PaIBr6 (space group C2/m, no. 12)
functional: r2SCAN+rVV10
V/N: 39.6 Å³ per atom